Calculated properties

With r²SCAN, we obtain for the (01-12) surface of Ca9Ge3O2 (P-3m1) a valence band maximum below the vacuum level of 2.07 eV.
Calculations on the (100) facet of Nb1 Ni1 O4 (I4₁md, tetragonal) with r²SCAN yield a valence band maximum below the vacuum level of 7.37 eV.